a-HfO₂ with a surface OH coverage of 6.7 per nm², reaction Mo(C6H6)2 → Mo(C6H6)* + C6H6, lateral cell area: 1.19 nm² by rev-vdW-DF2//r²SCAN+rVV10 (remark: not checked against measurements; one patch of a glass that a learned potential made) → desorption energy of the gaseous product 0.46 eV
adsorbed CH₃CH₂CH₂ on N/Ti-terminated TiN(100) by optB88-vdW//rev-vdW-DF2 (remark: the same calculation in rev-vdW-DF2 missed its lab check) → formation energy (against CH4(g) and H2(g)) 1.69 eV
SiHF₂(a) → SiHF(a) + F(a) on the Si-terminated (10-12) face of TaSi₂ by RPBE//rev-vdW-DF2 (remark: not checked against measurements; the surface itself rearranges) → reaction energy (each species adsorbed separately) -0.04 eV
hydroxylated bixbyite In2O3(111), with 3.4 bridging OH per nm², band of the O-H stretch of weakly hydrogen-bonded OH bonded to three In (the higher in wavenumber of 2 such; one mode per cell) at the reacting site after the step O-H* + HfCl4 → O-HfCl3* + HCl, 1.8 nm² cell by r²SCAN+rVV10 (remark: such values missed their lab check in r2SCAN+rVV10; the product may have lower forms; rough for a hydrogen-bonded group) → anharmonic wavenumber (Morse estimate) 3446 cm-1
amorphous indium gallium zinc oxide with an atomic ratio of In:Ga:Zn = 5:1:6, In atom (neighbours O at 2.03, 2.13, 2.22 and 2.24 Å; H at 1.85 Å; nearest metal Ga at 2.85 Å; 1.85 Å from the defect) at an O vacancy holding one H (charge -1; as H on metal; the missing O was bonded to 1 In, 1 Ga and 2 Zn; nearest metals Zn at 2.0 Å, In at 2.1 Å, Zn at 2.3 Å, Ga at 2.4 Å and Zn at 2.9 Å) by HSE06 ΔSCF on r²SCAN geometries (remark: not checked against measurements; a learned potential made the glass; it may ionize in a larger cell; metals trap two of the electrons, and in HSE06 such forms are almost never as stable as charge +1; without the cell's charged background, about 0.2 eV higher per unit of positive charge) → core-level In 3d binding-energy shift (relative to its element's mean in the defect-free film) -0.18 eV
amorphous In-Zn-O with In:Zn = 1:1, In atom (bonded to 6 O; 3.26 Å from the defect) at interstitial H (charge -1; as H on metal; nearest metals Zn at 1.7 Å, In at 1.8 Å, In at 3.1 Å, Zn at 3.1 Å and In at 3.3 Å) by HSE06 on r²SCAN geometries (remark: such values missed their lab check, which had only other elements; a learned potential made the glass; usually not the lowest form at this charge; includes a lasting rearrangement of the glass) → quadrupole coupling C_Q of ¹¹⁵In -191 MHz
Langmuir–Hinshelwood step SiCl* + H* → HCl* + Si* on Si-terminated Mo₅Si₃(110) by rev-vdW-DF2 (remark: this method missed its lab check) → activation barrier from the separately adsorbed reactants 2.00 eV
vacancy of S beside a vacancy of S across the layer in free-standing monolayer 2H-MoS2 by HSE06 (remark: such values missed their lab check) → transition level above valence band (+1/0) -0.10 eV, transition level below conduction band (+1/0) 2.32 eV, transition level relative to the vacuum level (+1/0) -6.48 eV, transition level above valence band (0/-1) 1.73 eV, transition level below conduction band (0/-1) 0.49 eV, transition level relative to the vacuum level (0/-1) -4.65 eV
initially bare Ru(0001), after adsorbing 5.3 F per nm², reaction 1/2 F2(g) → F(surface), 0.76 nm² cell by RPBE//r²SCAN+rVV10 (remark: r2SCAN+rVV10 missed its lab check) → mean reaction energy (from zero up to this coverage) -2.71 eV, mean reaction energy (from 4.0 per nm² up to this coverage) -2.62 eV
amorphous InGaZnO4 of low density (5.24 g/cm³), Ga atom (bonded to 5 O; 3.75 Å from the defect) at interstitial H (charge -1; as H on metal; nearest metals Zn at 1.7 Å, Zn at 1.8 Å, Zn at 3.5 Å, Ga at 3.6 Å and In at 3.7 Å) by LAK on r²SCAN geometries (remark: such values missed their lab check; a learned potential made the glass; usually not the lowest form at this charge; includes a lasting rearrangement of the glass) → quadrupole coupling C_Q of ⁷¹Ga -5.4 MHz
Rh in Fm-3m, Hf on Rh's site at the intrinsic stacking fault on (111) by r2SCAN → Bader charge of Hf (on the site nearest the fault plane) 1.76 e, distance from Hf to its nearest atom (on the site nearest the fault plane) 2.704 Å, Bader charge of Hf (far from the fault) 1.76 e, distance from Hf to its nearest atom (far from the fault) 2.706 Å, relaxation volume (far from the fault) 5.6 Å³
CsCl-type YMg, crystal structure from r2SCAN by HSE06 → mean Fermi velocity 5.13 ×10⁵ m/s
Nb_2 cluster on an h-BN monolayer, minimum-energy configuration found, non-reacted with the surface by r²SCAN+rVV10 (remark: this method missed its lab check) → binding energy per atom against isolated adatoms (positive if bound) 1.55 eV, energy to detach one atom as an isolated adatom 3.10 eV, energy per atom relative to the bulk metal 4.28 eV, binding energy per atom against free atoms (positive if bound) 2.48 eV
interstitial N at the metastable form of the coincidence interface of Si-terminated NiSi2(111) with O-terminated α-quartz SiO2(0001), one impurity atom per 0.88 nm², near-coincidence match of 7:4 surface cells, in-plane rotation 19.1°, misfit accommodated by straining SiO₂ 2.4% and 2.4% by r2SCAN (remark: not checked against measurements; an idealized interface, with no sites tried inside the SiO2; the partner has distorted; the clean interface may be only metastable) → segregation energy from an interstitial site in bulk NiSi2 (negative if bound) (most stable site) -2.86 eV
a-SiCN:H with 39 at.% H (modeled as Si₃₆N₂₂C₂₈H₅₄), one N2 molecule, at the bottleneck of a single glass model, ring made of 12 Si, 5 C and 7 N, centered 1.42 Å from the nearest atom of the undeformed glass, closest gas–glass pair N–H at 2.06 Å by transition-state theory on r²SCAN+rVV10 (remark: not checked against measurements; the glass is a bond-switching model; uncertain by an order of magnitude or more; a real film may be far more permeable) → log10 of the permeability in mol/(m s Pa) (that cell's, dilute gas, 25 °C) -40.6, log10 of the permeability in mol/(m s Pa) (that cell's, dilute gas, 200 °C) -31.3, log10 of the permeability in mol/(m s Pa) (that cell's, dilute gas, 400 °C) -26.5
threefold-coordinated Si atom (O_3≡Si•) near the interface of SiO₂ on Si(001) (model 3), 3.6 Å into the amorphous SiO2 from interface 2, total charge +1, reaction: Si-H + H on an anion → bare Si + H2 by r²SCAN + transition-state theory with a kT/h prefactor (remark: one path at one site in one model; the same calculation in HSE06 missed its lab check) → log10 of the zero-point-corrected forward rate per second (at 125 °C) 6.6, log10 of the zero-point-corrected forward rate per second (at 400 °C) 9.4, log10 of the zero-point-corrected reverse rate per second (at 125 °C) 8.9, log10 of the zero-point-corrected reverse rate per second (at 400 °C) 10.8
SiHMe3 adsorbed on bare Cu(111), 1.14 intact molecules per nm² by vdW-DF2 → shortest bond from adsorbate H to surface Cu 1.88 Å
H-terminated Si(111) (one H per top-layer Si atom), Cl atom (in Cl2HMoO2; bonded to Mo; one of 2 alike) of reacted MoO2Cl2 (split into Cl2MoO (on H and Si) and O (on Si)), θ = 0.87 nm⁻² by r²SCAN ΔSCF on r²SCAN+rVV10 geometries (remark: its lab check passed, but had no case like this; other products may be lower) → core-level Cl 2p3/2 binding energy (from the vacuum level of the adsorbate-free surface, calibrated to one measured line) 202.20 eV
Σ61 (11 1 0)[001] symmetric tilt grain boundary in bcc Mo by r2SCAN → shortest Mo-Mo distance 2.55 Å
a-TiO₂ with a surface OH coverage of 4.1 per nm², MoO2Cl2 adsorbed on a full inhibitor layer of butanethiol (bound by BuSH + OH* → C4H9S* + H2O; 2.7 per nm²), less one molecule per cell,, lateral cell area: 1.46 nm² by transition-state theory on ωB97M-V//r²SCAN+rVV10 (remark: not checked against measurements; one patch of a glass that a learned potential made; with estimated vibrations) → Arrhenius activation energy of molecular desorption (400 °C) 1.50 eV, log10 of the rate constant of molecular desorption in s⁻¹ (250 °C) 3.4, log10 of the rate constant of molecular desorption in s⁻¹ (400 °C) 6.7, log10 of the rate constant of molecular desorption in s⁻¹ (550 °C) 8.7
MoP in P-6m2, no. 187, isolated 3.08 nm thick (10-10) slab, 22-atomic-layer slab, asymmetrically terminated, topmost layer P by r2SCAN → relaxed interlayer spacing (layers 1 and 2 from the top) 1.034 Å, relaxed interlayer spacing (layers 2 and 3 from the top) 1.819 Å, relaxed interlayer spacing (layers 3 and 4 from the top) 0.930 Å
the aqueous cleavage of the Ta-N bond of TaO(OH)2-NHTaO(OH)2 (a cluster model of the oxidised surface of a nitride of Ta) by acid hydrolysis with H3O⁺, 3 further explicit waters, etchant at 1 mol/L, hydrolysis by PBE0-D3(BJ)/SMD//B3LYP-D4 (remark: this method missed its lab check; the change with temperature is unreliable; the metal has fewer neighbors than in many solids, so may react far more easily than its film; the metal may hold too few waters; ωB97M-V's barriers on metals are below measured ones; forms with a further bridge, which can be much lower, were left out) → log10 of the Eyring rate per bond in s⁻¹ (80 °C, 1 mol/L of etchant) 7.1, log10 of the Eyring rate per bond in s⁻¹ (160 °C, 1 mol/L of etchant) 8.2
t-phase ZrO₂ (space group P42/nmc) with 12.5 cation% Ce, fully relaxed, single Zr₂₈Ce₄O₆₄ SQS by r²SCAN+rVV10 → mean Born effective charge of Ce 5.44 e, mean Born effective charge of Zr 5.51 e, mean Born effective charge of O -2.75 e
shorted TiC/KNbO₃/TiC ferroelectric capacitor (tetragonal P4mm film, all layers (001)-oriented), 17 cation planes thick, ending in NbO2, rock-salt TiC strained to fit the film, abrupt single-domain model by LDA on r²SCAN+rVV10 geometries (remark: the same calculation in r2SCAN+rVV10 missed its lab check; the electrode is strained by up to 8.1%; sensitive to the k-mesh; carriers spilled into the film in r2SCAN+rVV10, so barriers and fields reflect a pinned band edge, not the interface; includes any change in the interface's bonding) → change in the electron barrier on polarization switching (pointing away from the electrode minus toward it) 0.30 eV
(101) surface of α-cristobalite SiO₂ with 4.9 Q³ silanols/nm², band of the antisymmetric deformation of SiH3 bonded to O (2 modes per cell) at the reacting site before the step O-SiH3* + H2O → O-SiH2(OH)* + H2 (earlier: SiH3(NiPr2) binds at O-H and loses NiPr2 as HNiPr2), lateral cell size 1.6 nm² by rev-vdW-DF2 (remark: not checked against measurements) → infrared intensity (per cell, field normal to the surface) 16 km/mol
amorphous Si₃N₄ with 4.3×10¹⁴ cm⁻² NH₂ and 4.3×10¹⁴ cm⁻² NH, inhibitor layer of isopropanol (bound by iPrOH → C3H7O* + H*, opening a bond of the surface), lateral cell area: 1.16 nm² by optB88-vdW//r²SCAN+rVV10 (remark: r2SCAN+rVV10 missed its lab check on layers' densities and losses; one more molecule would fit; one patch of a glass that a learned potential made; sensitive to the site; the slab has a lower form; this layer may not form) → saturation coverage (until sites run out or further molecules gain over 0.8 eV less than the first) 1.7 molecules per nm²
wurtzite Al0.75Sc0.25N with Mg on 2.08% of the cation sites and Zr on 2.08% of the cation sites, stress-free, one quasi-random Al34Sc12ZrMgN48 cell by PBEsol (remark: the same calculation in r2SCAN+rVV10 missed its lab check) → electromechanical coupling kt² 18.5 %
amorphous indium gallium zinc oxide with an atomic ratio of In:Ga:Zn = 1:4:1, Ga atom (bonded to 5 O; 2.84 Å from the defect) at an O vacancy (charge 0; the missing O was bonded to 3 Ga; nearest metals Ga at 1.6 Å, Ga at 1.7 Å, Ga at 2.4 Å, Ga at 2.8 Å and Ga at 3.2 Å) by r2SCAN (remark: not checked against measurements; a learned potential made the glass; with the core hole its sign may differ) → initial-state Ga 1s binding-energy shift (relative to its element's mean in the defect-free film) 0.13 eV, initial-state Ga 1s binding-energy shift (relative to the same atom without the defect) -0.03 eV
pristine RuAl(110), surface Ru atom (bonded to 6 Al and 4 Ru, and to N of the adsorbate; 0.1 Å above the adsorbate-free surface's top heavy atom) beside intact adsorbed pyridine, θ = 1.00 nm⁻² by r²SCAN ΔSCF on r²SCAN+rVV10 geometries (remark: its lab check passed, but had no case like this; its calibration, in a metal, may not carry over) → core-level Ru 3d5/2 binding energy (from the Fermi level, calibrated to one measured line) 278.89 eV
GaAs, Ge_As, q = -1, defect density 1×10²⁰ cm⁻³, without phonon-carrier scattering by HSE06 (partly with r²SCAN force constants) + T-matrix and Boltzmann transport (remark: the same calculation in r2SCAN missed its lab check on dopants that give free carriers; the defect's scattering is probably a little low; the change in the bonds probably reaches beyond the atoms calculated) → reduction of the lattice thermal conductivity at 300 K 6.8 %, added thermal resistivity at 300 K 1.6 m K/kW
MoSi₂ in I4/mmm, no. 139, Au diffusing by the vacancy mechanism, occupying the Si lattice site, associated with a missing Si atom by PBEsol on r²SCAN geometries (remark: the same calculation in r2SCAN missed its lab check; may not be converged with the cell's size) → activation energy of diffusion at a fixed vacancy concentration 0.87 eV
Pca2_1 Hf₀.₅Zr₀.₅O₂ (011) slab in vacuum (4 cation layers), polar axis c, Hf and Zr in alternate planes, 1×2 cell, with 1 × (O²⁻ added on the positive face and O²⁻ taken off on the negative face) per 75 Å² cell, faces named by its polarization as cut by r²SCAN+rVV10 (remark: not checked against measurements; the film left that phase as it relaxed, and what it became depends on the search) → excess energy per surface area (mean of both faces, relative to the crystal) 1.734 J/m², energy relative to the bulk monoclinic (P21/c) phase 1052.8 meV per cation, energy change from the bare film (per pair of charges put on the faces, negative if favorable) -2.711 eV, vacuum level at the polarization's positive face minus that at its negative face 0.74 eV